According to PBEsol, HfO2: monoclinic HfO2 with 1 C and 2 N added, and 2 O removed, structure 74b7f8 has an E − E_start of -0.21 eV. According to PBEsol, Si: silicon with 2 Si added, structure a590d9 has an E − E_start of 0.74 eV.